At the transition-state theory on rev-vdW-DF2//r²SCAN+rVV10 level, MoCl5 adsorbed on a full inhibitor layer of aniline (bound by aniline → C6H6N* + ½ H2; 3.5 per nm²), less one molecule per cell, on W(110)-(2×1)-O (0.5 ML, threefold hollow sites) (1.70 nm² surface unit cell) (remark: not checked against measurements; with estimated vibrations) shows an activation energy for molecular desorption from the Arrhenius equation at 400 °C of 1.77 eV, a decadic logarithm of the molecular desorption rate constant in s⁻¹ at 250 °C of 0.5, a decadic logarithm of the molecular desorption rate constant in s⁻¹ at 400 °C of 4.3 and a decadic logarithm of the molecular desorption rate constant in s⁻¹ at 550 °C of 6.7. According to rev-vdW-DF2//r²SCAN+rVV10, HfCl4 adsorbed on a full inhibitor layer of (dimethylamino)dimethyl(octyl)silane (bound by SiMe2(nOct)(NMe2) → SiC12H28N* + ½ H2; 1.9 per nm²) on bare (0001) face of ruthenium (1.57 nm² surface unit cell) (remark: not checked against measurements; it binds more strongly between the inhibitors; the inhibitors move aside, over an unknown barrier) has a non-dissociative adsorption energy (negative if bound) of -0.50 eV. At the transition-state theory on r²SCAN+rVV10 level, the reaction MoCl5 → MoCl4* + Cl* at a full inhibitor layer of phenylphosphonic acid (bound by PhPO3H2 + OH* → PC6H6O3* + H2O; 3.6 per nm²) on a-Al2O3 with a surface OH coverage of 7.2 per nm² (1.11 nm² slab cell, gas phase at 10 Pa) (remark: not checked against measurements; a higher saddle may lie on the way; an unconfirmed saddle; one patch of a glass that a learned potential made; the product can fall back, so it assumes a further step that takes 1 s; the slab has a lower form; with estimated vibrations) shows a lg(r_net / s⁻¹) per site, competing pathways excluded, T = 250 °C of -22.2, a lg(r_net / s⁻¹) per site, competing pathways excluded, T = 400 °C of -20.2 and a lg(r_net / s⁻¹) per site, competing pathways excluded, T = 550 °C of -19.0. According to r²SCAN+rVV10, the reaction N-H* + Hf(NMe2)4 → N-Hf(NMe2)3* + HNMe2 (Hf(NMe2)4 = tetrakis(dimethylamido)hafnium) at a full inhibitor layer of phenol (bound by phenol → C6H5O* + H*; 1.7 per nm²), less one molecule per cell, on amorphous Si3N4 film surface with NH2 and NH site densities of 4.3 and 4.3 nm⁻², respectively (1.16 nm² surface unit cell) (remark: one patch of a glass that a learned potential made; the slab has a lower form) has a q_Bader of the reacting H atom at the transition state of 0.48 e and a q_Bader of the reacting Hf atom at the transition state of 2.47 e. At the transition-state theory on rev-vdW-DF2//r²SCAN+rVV10 level, the reaction [C6H6N]* + CoCp(CO)2 → C5H5* + [C6H6N]Co(CO)2 (CoCp(CO)2 = dicarbonyl(cyclopentadienyl)cobalt) at a full inhibitor layer of aniline (bound by aniline → C6H6N* + ½ H2; 5.4 per nm²) on bare (111) face of copper (1.48 nm² slab cell, gas phase at 10 Pa) (remark: not checked against measurements; from a constrained structure, not a true saddle; the final products' energy is unknown; the top may be a constrained point on the way into the layer; with estimated vibrations) shows a lg(r_net / s⁻¹) per site, competing pathways excluded, T = 150 °C of -83.2, a lg(r_net / s⁻¹) per site, competing pathways excluded, T = 250 °C of -67.6 and a lg(r_net / s⁻¹) per site, competing pathways excluded, T = 350 °C of -56.9. According to transition-state theory on r²SCAN+rVV10, the reaction O-H* + HfCl4 → O-HfCl3* + HCl at a full inhibitor layer of phenylphosphonic acid (bound by PhPO3H2 + OH* → PC6H5O3* + H* + H2O; 3.3 per nm²) on a-HfO2 with a surface OH coverage of 6.7 per nm² (1.19 nm² slab cell, gas phase at 10 Pa) (remark: not checked against measurements; an unconfirmed saddle; one patch of a glass that a learned potential made; with estimated vibrations) has an Arrhenius activation energy of the reaction from the adsorbed state at 250 °C of 1.06 eV, a log10 of the pre-exponential factor for the reaction from the adsorbed state in s⁻¹ at 250 °C of 13.1, a log10 k_fwd (k_fwd in s⁻¹, adsorbed reactant) at 250 °C of 2.9, a log10 of the reverse rate constant in s⁻¹ at 250 °C of 5.2 and a log10 of the reactive sticking coefficient at 250 °C of -5.4. At the transition-state theory on r²SCAN+rVV10 level, the reaction RuO4 → RuO3* + O* at a full inhibitor layer of methanesulfonic acid (bound by MeSO3H → CH3SO3* + ½ H2; 5.6 per nm²) on bare TiN(100) (1.78 nm² cell, gas at 10 Pa) (remark: not checked against measurements; from a constrained structure, not a true saddle; its electronic state is in doubt; the adsorbed precursor is ionized, so this holds only at about one per cell; the final products' energy is unknown; with estimated vibrations) shows a lg(r_net / s⁻¹) per site, competing pathways excluded, T = 150 °C of -40.0, a lg(r_net / s⁻¹) per site, competing pathways excluded, T = 250 °C of -32.5 and a lg(r_net / s⁻¹) per site, competing pathways excluded, T = 350 °C of -27.4. At the rev-vdW-DF2//r²SCAN+rVV10 level, the reaction Ru(cymene)(chd·H)* + H2 → RuH(cymene)* + chd·H2 on Si(100)-(2×1), with one H on each dimer atom, carrying the product of Si-H* + Ru(cymene)(chd) → Si-Ru(cymene)(chd·H)* (1.18 nm² surface unit cell) (remark: not checked against measurements; the gaseous product is hardly bound there; the precursor's own reaction is doubtful) shows an energy of the adsorbed products relative to the separated reactants of -0.21 eV. At the rev-vdW-DF2//r²SCAN+rVV10 level, tetrakis(dimethylamido)hafnium adsorbed on a full inhibitor layer of butanethiol (bound by BuSH → C4H9S* + ½ H2; 6.5 per nm²) on pristine NiAl(110) (0.92 nm² surface unit cell) (remark: not checked against measurements; crowded by its periodic images) shows a non-dissociative adsorption energy (negative if bound) of -0.55 eV. According to r²SCAN+rVV10, methoxo(methyl)bis(methylcyclopentadienyl)hafnium adsorbed on a-SiO2 (F coverage: 4.1 nm⁻²) (1.45 nm² surface unit cell) (remark: one patch of a glass that a learned potential made; the adsorbed molecule has a nearly broken bond; the slab has a lower form) has a nearest-neighbor distance from the molecule's O to surface Si of 1.71 angstrom, a nearest-neighbor distance from the molecule's Hf to surface F of 2.20 angstrom, a maximum relative elongation of the molecule's Hf–O bonds on adsorption of 20 % and a net Bader charge of the adsorbed molecule of 0.03 e. At the rev-vdW-DF2//r²SCAN+rVV10 level, the reaction Ru(dmbd)(CO)3 → Ru(dmbd)(CO)2* + CO* (Ru(dmbd)(CO)3 = tricarbonyl(2,3-dimethylbutadiene)ruthenium) on pristine TiC(100) (1.21 nm² surface unit cell) (remark: r2SCAN+rVV10 missed its lab check on barriers) shows a ΔE‡ (from the adsorbed state) of 0.99 eV and a ΔE‡ relative to the separated reactants of -0.80 eV. According to r²SCAN+rVV10, H2 adsorbed on a full inhibitor layer of trimethoxy(phenyl)silane (bound by SiPh(OMe)3 → SiC9H13O3* + ½ H2; 1.3 per nm²) on bare (110) face of molybdenum (1.54 nm² surface unit cell) (remark: this method missed its lab check on layers' densities and losses) has a non-dissociative adsorption energy (negative if bound) of -0.38 eV.